SrMg6Zn4 [P-6m2] by DFT-PBEsol -> wavenumber of the lowest-lying optical phonon at the Brillouin zone centre (negative if imaginary) 73.08 cm⁻¹
CaGeS2O8 [R-3m] by MACE-MPA-0 (machine-learned potential) -> wavenumber of the lowest-lying optical phonon at the Brillouin zone centre (negative if imaginary) -134.8 cm⁻¹
Mn4Ni [I4/m, tetragonal] by SevenNet-l3i5 (machine-learned potential) -> wavenumber of the lowest-lying optical phonon at the Brillouin zone centre (negative if imaginary) 173.7 cm⁻¹
Sb2AlNAs2 [P-3m1, trigonal] by PET-OMAD-S (machine-learned potential) -> wavenumber of the lowest-lying optical phonon at the Brillouin zone centre (negative if imaginary) -180.2 cm⁻¹
Ti2Ag3 [P4/nmm, tetragonal] by PET-OMat-S (machine-learned potential) -> wavenumber of the lowest-lying optical phonon at the Brillouin zone centre (negative if imaginary) 62.29 cm⁻¹
BaPdSb [P63/mmc] by PET-OMat-S (machine-learned potential) -> wavenumber of the lowest-lying optical phonon at the Brillouin zone centre (negative if imaginary) 46.54 cm⁻¹
FePt2Zn [P4/mmm, tetragonal] by MACE-MPA-0 (machine-learned potential) -> wavenumber of the lowest-lying optical phonon at the Brillouin zone centre (negative if imaginary) 70.45 cm⁻¹
AgCu2HfSe4 [I-42m, tetragonal] by SevenNet-l3i5 (machine-learned potential) -> wavenumber of the lowest-lying optical phonon at the Brillouin zone centre (negative if imaginary) 31.48 cm⁻¹
Ba2CdO3 [I4/mmm, tetragonal] by SevenNet-l3i5 (machine-learned potential) -> wavenumber of the lowest-lying optical phonon at the Brillouin zone centre (negative if imaginary) -152.2 cm⁻¹
V2Pt2Se5Te3 [P3m1] by rVV10 -> wavenumber of the lowest-lying optical phonon at the Brillouin zone centre (negative if imaginary) 18.94 cm⁻¹
magnesium metagermanate [P4mm, tetragonal] by MACE-MPA-0+D3(BJ) (machine-learned potential) -> wavenumber of the lowest-lying optical phonon at the Brillouin zone centre (negative if imaginary) -73.40 cm⁻¹
CoCu3Sn4 [P-3m1, trigonal] by DFT-HSE06 -> wavenumber of the lowest-lying optical phonon at the Brillouin zone centre (negative if imaginary) 69.51 cm⁻¹
ordered Mg0.2Hg0.4Zn0.4S [C2221, orthorhombic] by PET-OMat-S (machine-learned potential) -> wavenumber of the lowest-lying optical phonon at the Brillouin zone centre (negative if imaginary) 22.23 cm⁻¹
Cs3NaNb4O12 [Im-3m] by SevenNet-0 (machine-learned potential) -> wavenumber of the lowest-lying optical phonon at the Brillouin zone centre (negative if imaginary) -294.6 cm⁻¹
Al2BN2As [P3m1] by MACE-MPA-0 (machine-learned potential) -> wavenumber of the lowest-lying optical phonon at the Brillouin zone centre (negative if imaginary) 44.18 cm⁻¹
tungsten diarsenide [I4/mcm, tetragonal] by SevenNet-l3i5 (machine-learned potential) -> wavenumber of the lowest-lying optical phonon at the Brillouin zone centre (negative if imaginary) 61.31 cm⁻¹